Calculated properties

r2SCAN+rVV10 run on monoclinic C5H5AgO4 (#4) finished: C44 = 7.2 GPa, C55 = 8.5 GPa, C66 = 6.7 GPa, C15 = 8.3 GPa, C25 = 2.0 GPa, C35 = -4.2 GPa
r2SCAN+rVV10 run on monoclinic Ba2GeSe2S2 (#11) finished: C44 = 20.4 GPa, C55 = 23.6 GPa, C66 = 14.2 GPa, C15 = -15.3 GPa, C25 = 0.4 GPa, C35 = 4.3 GPa